Calculations on a bilayer of BiTeBr (Te-Bi-Br from the bottom) sliding from AbC AbC to AbC BcA stacking (anion positions in capital letters, lowest atomic plane first) with LDA (remark: not checked against measurements) yield a lattice parameter fixed to that of the isolated monolayer of 4.211 Å, a change in the electrostatic potential discontinuity, top-side minus bottom-side vacuum of 35.1 mV, a switchable 2D polarisation (half the magnitude of the change in vertical dipole per unit area) of 0.155 pC/m, a sliding barrier relative to AbC AbC stacking of 29.28 meV per unit cell, an E_b per area for sliding from AbC AbC stacking order of 1.906 meV Å⁻² and an energy barrier for sliding out of AbC BcA stacking of 14.94 meV per unit cell.
With r²SCAN, we obtain for an O atom (neighbours Ga at 1.79 Å (which has 4 O), Ga at 1.92 Å (5 O), In at 2.23 Å (4 O); 3.41 Å from the defect) at an O vacancy with one H 3.9 Å away (charge 0; as H on metal; the missing O was bonded to 1 In, 2 Ga and 1 Zn; the metals nearest to the vacant site are In at 2.0 Å, Zn at 2.3 Å, Zn at 2.4 Å, In at 2.6 Å and Zn at 3.5 Å) in a-InGaZnO4 at a low density of 5.24 g/cm³ (remark: not checked against measurements; a learned potential made the glass; it may ionize in a larger cell; this form is never the stable one in HSE06) a ¹⁷O a_iso of -41.0 MHz, a smallest-magnitude principal value of the ¹⁷O hyperfine tensor of -34.3 MHz, an intermediate-magnitude principal value of the ¹⁷O hyperfine tensor of -34.6 MHz and a largest-magnitude principal component of the oxygen-17 hyperfine interaction of -54.1 MHz.